Simulation summary

SevenNet-l3i5 (machine-learned potential) predicts that tetragonal Sr2Ag2CoO2Se2 (I4/mmm) has a lowest optical phonon frequency at Γ (imaginary shown as negative) of -76.50 cm-1. GGA-PBEsol gives tetragonal PtPdCuGa (P4mm) a lowest optical phonon frequency at Γ (imaginary shown as negative) of 86.90 cm-1. PET-OMat-S (machine-learned potential) predicts that ScIrCoSi (F-43m) has a lowest optical phonon frequency at Γ (imaginary shown as negative) of 162.1 cm-1. GGA-PBEsol gives orthorhombic V11Ni (Immm) a lowest optical phonon frequency at Γ (imaginary shown as negative) of 152.6 cm-1. PET-MAD-S 1.6 (machine-learned potential) gives monoclinic In5N2As2Sb (Cm) a lowest optical phonon frequency at Γ (imaginary shown as negative) of 41.84 cm-1. GFN1-xTB (tight binding) predicts that orthorhombic SnGe11 (C222) has a lowest optical phonon frequency at Γ (imaginary shown as negative) of 50.68 cm-1. PET-OMat-S (machine-learned potential) gives tetragonal ScVIr6 (P4/mmm) a lowest optical phonon frequency at Γ (imaginary shown as negative) of 117.3 cm-1. r2SCAN+D3(BJ) predicts that triclinic C28H24N2O4S4 (P-1) (at 0.5 GPa) has a lowest optical phonon frequency at Γ (imaginary shown as negative) of 48.89 cm-1.